Calculated properties

Calculations on Si: silicon with 1 As and 2 Ga added, and 1 Si removed, structure a495fa with PBEsol yield an energy from the start of -0.29 eV.
Calculations on HfO2: polar orthorhombic HfO2 with 4 C and 1 N added, and 3 O removed, in charge state +1, structure dc08b4 with PBEsol yield an energy from the start of 0.00 eV.
Calculations on GaN: the GaN(10−10) surface with 1 O and 3 H added, structure d10680 with DFT-r2SCAN yield an energy from the start of -0.84 eV.